Task: estimate the r²SCAN+rVV10 result for Sr2Y2Bi2P (I4/mmm).
Answer: elastic constant (C11) 116 GPa, elastic constant (C12) 13.6 GPa, elastic constant (C13) 13.4 GPa, elastic constant (C33) 97.0 GPa, elastic constant (C44) 14.8 GPa and elastic constant (C66) 21.8 GPa

Task: estimate the r²SCAN result for LiMg(SO4)F (P-1).
Answer: elastic constant (C45) 5.5 GPa, elastic constant (C46) 3.1 GPa and elastic constant (C56) -0.6 GPa